DFT results

Crystal  Case  Method  Remark  Result
MoO2Br2* → MoOBr2* + O* step on Si-terminated Mo3Si(110) at a N(CH3)2 precoverage of 3.7 nm⁻²  cell cross-section 1.35 nm^2  harmonic transition-state theory on r2SCAN+rVV10//rev-vdW-DF2  the same calculation in rev-vdW-DF2 missed its lab check on clean surfaces' barriers; the layer rearranges into a higher form than its reference, and a lower one may exist; the search may have missed a lower arrangement of the layer; may be too fast, as any rise to the separated fragments isn't counted  base-10 logarithm of the forward reaction rate constant in s⁻¹ at 200 °C 6.3; base-10 logarithm of the forward reaction rate constant in s⁻¹ at 300 °C 7.5; base-10 logarithm of the forward reaction rate constant in s⁻¹ at 400 °C 8.3; log10 of the reactive sticking coefficient at 300 °C, neglecting site blocking by the layer 0.0
the reaction MoO2Br2* + Al* → MoO2Br* + AlBr* on Mo(321) precovered with 5.4 Al per nm²  1.11 nm² cell  harmonic transition-state theory on rev-vdW-DF2  this method missed its lab check on clean surfaces' barriers; it may split as it lands; may be too fast, as any rise to the separated fragments isn't counted  log10 k_fwd (s⁻¹ per site, unit coverages) at 200 °C 9.3; log10 k_fwd (s⁻¹ per site, unit coverages) at 300 °C 9.9; log10 k_fwd (s⁻¹ per site, unit coverages) at 400 °C 10.3
Al(C2H5)3* + ZrF4* → Al(C2H5)3F* + ZrF3* over Al-terminated ZrAl3(110) in the D0_23 structure  -  harmonic transition-state theory on optB88-vdW//rev-vdW-DF2  the same calculation in rev-vdW-DF2 missed its lab check on barriers; the barrier may be too low, as DFT didn't follow the whole path  log10 k_fwd (s⁻¹ per site, unit coverages) at 200 °C -0.2; log10 k_fwd (s⁻¹ per site, unit coverages) at 300 °C 2.4; log10 k_fwd (s⁻¹ per site, unit coverages) at 400 °C 4.3; log10(k_rev/s⁻¹) at 300 °C, per site at unit coverages 5.9
reaction Rh(C2H4)2(acac)* → Rh(C2H4)(acac)* + C2H4* on Rh(111) precovered with 10.2 Si per nm²  1.57 nm² cell, acac: acetylacetonate  harmonic transition-state theory on optB88-vdW//rev-vdW-DF2  the same calculation in rev-vdW-DF2 missed its lab check on clean surfaces' barriers; the surface itself rearranges; a bond is so stretched that an adsorbate may be little more than its pieces; an adsorbed state may be short-lived; no saddle was found on the path; may be too fast, as any rise to the separated fragments isn't counted; further bonds break past the saddle  base-10 logarithm of the forward reaction rate constant in s⁻¹ at 200 °C 10.1; base-10 logarithm of the forward reaction rate constant in s⁻¹ at 300 °C 11.2; base-10 logarithm of the forward reaction rate constant in s⁻¹ at 400 °C 12.0
reaction SiH2Cl2* → SiH2Cl* + Cl* on Si-terminated PtSi(011) (axes b < a < c) precovered with 4.4 PF3 per nm²  cell cross-section 1.58 nm^2  harmonic transition-state theory on optB88-vdW//rev-vdW-DF2  the same calculation in rev-vdW-DF2 missed its lab check on clean surfaces' barriers; the layer has a lower arrangement that the search missed; the surface itself rearranges; the layer rearranges into a higher form than its reference, and a lower one may exist; the search may have missed a lower arrangement of the layer  base-10 logarithm of the forward reaction rate constant in s⁻¹ at 200 °C 4.9; base-10 logarithm of the forward reaction rate constant in s⁻¹ at 300 °C 6.1; base-10 logarithm of the forward reaction rate constant in s⁻¹ at 400 °C 6.9; log10 of the reactive sticking coefficient at 300 °C, neglecting site blocking by the layer -6.8
reaction TiCpCl3* → Ti(cyclo[CCHCHCHCH])Cl3* + H* on Al-terminated Al3Ti(110) precovered with 8.6 Cl per nm²  cell cross-section 1.4 nm^2  harmonic transition-state theory on rev-vdW-DF2  this method missed its lab check on clean surfaces' barriers; the surface itself rearranges; an adsorbed state may be short-lived; the layer rearranges into a higher form than its reference, and a lower one may exist; may include a further rebuilding of the surface; the layer is metastable; may be too fast, as any rise to the separated fragments isn't counted  base-10 logarithm of the forward reaction rate constant in s⁻¹ at 200 °C -8.2; base-10 logarithm of the forward reaction rate constant in s⁻¹ at 300 °C -4.7; base-10 logarithm of the forward reaction rate constant in s⁻¹ at 400 °C -2.1
CHOH* → HCO* + H* step on a θ-CuAl2(101) slab with mixed Al/Cu termination  -  harmonic transition-state theory on r2SCAN+rVV10//rev-vdW-DF2  the same calculation in rev-vdW-DF2 missed its lab check on barriers  base-10 logarithm of the forward reaction rate constant in s⁻¹ at 200 °C 5.4; base-10 logarithm of the forward reaction rate constant in s⁻¹ at 300 °C 6.8; base-10 logarithm of the forward reaction rate constant in s⁻¹ at 400 °C 7.7
step in which adsorbed cyclo[C(CH3)N(CH3)SiH2N(CH3)] gives up H to the mixed Ni/Si-terminated NiSi(010) surface (axes b < a < c), leaving cyclo[C(CH3)N(CH3)SiHN(CH3)]*  -  harmonic transition-state theory on RPBE//rev-vdW-DF2  -  base-10 logarithm of the forward reaction rate constant in s⁻¹ at 200 °C 9.1; base-10 logarithm of the forward reaction rate constant in s⁻¹ at 300 °C 9.8; base-10 logarithm of the forward reaction rate constant in s⁻¹ at 400 °C 10.4; log10(k_rev/s⁻¹) at 300 °C, per site at unit coverages 8.0
CHCHCCHCCH* + O* → CHCHCCHCC* + OH* step on the (100) surface of Ir  -  harmonic transition-state theory on r2SCAN+rVV10//rev-vdW-DF2  the same calculation in rev-vdW-DF2 missed its lab check on barriers  log10 k_fwd (s⁻¹ per site, unit coverages) at 200 °C 2.3; log10 k_fwd (s⁻¹ per site, unit coverages) at 300 °C 4.2; log10 k_fwd (s⁻¹ per site, unit coverages) at 400 °C 5.5; log10(k_rev/s⁻¹) at 300 °C, per site at unit coverages 4.4
Ta(CH3O)5(NH3)_ads → Ta(CH3OH)(CH3O)4(NH2)_ads on TaN(10-11) (ε phase, N surface termination)  -  harmonic transition-state theory on RPBE//rev-vdW-DF2  the barrier may be too low, as DFT didn't follow the whole path; a much lower path may exist  base-10 logarithm of the forward reaction rate constant in s⁻¹ at 200 °C -7.4; base-10 logarithm of the forward reaction rate constant in s⁻¹ at 300 °C -3.9; base-10 logarithm of the forward reaction rate constant in s⁻¹ at 400 °C -1.4; base-10 logarithm of the reverse reaction rate constant in s⁻¹ at 300 °C -0.9
reaction Ru(MeCp)2* → Ru(cyclo[C(CH2)CHCHCHCH])(MeCp)* + H* on Ru(0001) precovered with 10.1 H per nm²  cell cross-section 1.59 nm^2  harmonic transition-state theory on optB88-vdW//rev-vdW-DF2  the same calculation in rev-vdW-DF2 missed its lab check on clean surfaces' barriers; the search may have missed a lower arrangement of the layer; may be too fast, as any rise to the separated fragments isn't counted  base-10 logarithm of the forward reaction rate constant in s⁻¹ at 200 °C 6.9; base-10 logarithm of the forward reaction rate constant in s⁻¹ at 300 °C 8.0; base-10 logarithm of the forward reaction rate constant in s⁻¹ at 400 °C 8.7
reaction Al(C2H5)* → Al* + C2H5* on Al-terminated Ni2Al3(10-11)  -  harmonic transition-state theory on r2SCAN+rVV10//rev-vdW-DF2  the same calculation in rev-vdW-DF2 missed its lab check on barriers; the barrier may be too low, as DFT didn't follow the whole path  base-10 logarithm of the forward reaction rate constant in s⁻¹ at 200 °C 4.5; base-10 logarithm of the forward reaction rate constant in s⁻¹ at 300 °C 6.0; base-10 logarithm of the forward reaction rate constant in s⁻¹ at 400 °C 7.0; log10(k_rev/s⁻¹) at 300 °C, per site at unit coverages 3.8
elementary step cyclo[CCCHCHCH]_ads → CHCHCHCC_ads at the Hf/N-terminated HfN(100) surface  -  harmonic transition-state theory on optB88-vdW//rev-vdW-DF2  the same calculation in rev-vdW-DF2 missed its lab check on barriers; the saddle has no imaginary mode on a rigid slab; the barrier may be too low, as DFT didn't follow the whole path  base-10 logarithm of the forward reaction rate constant in s⁻¹ at 200 °C 2.3; base-10 logarithm of the forward reaction rate constant in s⁻¹ at 300 °C 4.3; base-10 logarithm of the forward reaction rate constant in s⁻¹ at 400 °C 5.7; base-10 logarithm of the reverse reaction rate constant in s⁻¹ at 300 °C 6.3
ligand dissociation step Mo(cyclo[CCHCHCHCHCH])(C6H6)(ad) → cyclo[CCHCHCHCHCH](ad) + Mo(C6H6)(ad) on the Si-terminated (110) facet of Mo5Si3  -  harmonic transition-state theory on RPBE//rev-vdW-DF2  -  base-10 logarithm of the forward reaction rate constant in s⁻¹ at 200 °C 2.4; base-10 logarithm of the forward reaction rate constant in s⁻¹ at 300 °C 4.2; base-10 logarithm of the forward reaction rate constant in s⁻¹ at 400 °C 5.5; log10(k_rev/s⁻¹) at 300 °C, per site at unit coverages -2.4
the reaction NiCp(NO)* → Ni(NO)* + (Cp)* on Ni-terminated δ-Ni2Si(100) (axes b < a < c)  -  harmonic transition-state theory on r2SCAN+rVV10//rev-vdW-DF2  the same calculation in rev-vdW-DF2 missed its lab check on barriers; an adsorbate's ring lies on the surface, and has nearly left its metal  base-10 logarithm of the forward reaction rate constant in s⁻¹ at 200 °C 0.5; base-10 logarithm of the forward reaction rate constant in s⁻¹ at 300 °C 2.7; base-10 logarithm of the forward reaction rate constant in s⁻¹ at 400 °C 4.3
reaction MoH(Cp)* → Mo(Cp)* + H* on Mo/Si-terminated tetragonal MoSi2(110)  -  harmonic transition-state theory on optB88-vdW//rev-vdW-DF2  the same calculation in rev-vdW-DF2 missed its lab check on barriers  base-10 logarithm of the forward reaction rate constant in s⁻¹ at 200 °C 6.6; base-10 logarithm of the forward reaction rate constant in s⁻¹ at 300 °C 8.0; base-10 logarithm of the forward reaction rate constant in s⁻¹ at 400 °C 8.9; log10(k_rev/s⁻¹) at 300 °C, per site at unit coverages 13.0